First-principles data

BeAuVO4 in I-4 by DFT-PBEsol (remark: doubtful) -> effective mass of electrons 1.05 m_e
Al2TeSe4 in I4/m by DFT-PBEsol (remark: doubtful) -> effective mass of electrons 0.25 m_e
Cd2GeSiSb4 in I-4 by DFT-HSE06 -> effective mass of electrons 0.03 m_e
Ca2Sc2O5 in P4/mmm by DFT-r2SCAN -> effective mass of electrons 0.78 m_e
CsMg4P3 in P4/mmm by DFT-PBEsol -> effective mass of electrons 0.35 m_e
BaSnN2 in I-42d by rSCAN -> effective mass of electrons 0.32 m_e
Bi2GeSb2Te7 in P-3m1 by DFT-r2SCAN -> effective mass of electrons 0.19 m_e
Rb2AgIrCl6 in I4/m by DFT-PBEsol -> effective mass of electrons 0.54 m_e